Simulation summary

At the r2SCAN level, the (11-20) surface plane of LiCuPb (P6_3/mmc, No. 194) (7.0 Å thick) (remark: doubtful: it includes the strain energy of another functional's geometry) shows a surface energy of 0.8 J/m².
According to LDA, the (11-20) surface plane of alpha-NaFeO2-type SrHfN2 (8.2 Å thick) has a mean distance to the nearest neighbour of 2.224 Å, a distance between the film's outermost nuclei of 7.160 Å and a shortest distance between two atoms of 2.041 Å.
According to HSE06@PBE, a free-standing 2D crystal of 2H-GaS (3L) has a calculated smallest direct gap of 2.893 eV. When bulk GaS (P63/mmc) is measured, the smallest direct gap is 2.8 eV (298 K, approximate one-photon absorption edge).
According to LDA, the (11-20) surface plane of YScO3 (R3c, No. 161) (8.3 Å thick) has an ionization potential of 6.3 eV.